First-principles data

MgZnSeS in P1, +2.4% biaxial strain in the (001) plane, other dimensions held by PBEsol => lowest optical phonon at the zone centre (negative if imaginary) 60.62 cm⁻¹, mean electronic relative permittivity 5.907, long-wavelength refractive index (mean over directions) 2.430
Sc₄PSe₃ in #221, +2% biaxial strain parallel to (111) by PET-OMAD-S (machine-learned potential) (remark: without LO-TO splitting) => highest zone-center phonon frequency 287 cm-1
Cu₂InAlTe₄ in #82 by HSE12+SOC => calculated smallest direct gap 1.544 eV
Ga2Al2BP5 in R3m by PBEsol => mean electron effective mass 0.23 m_e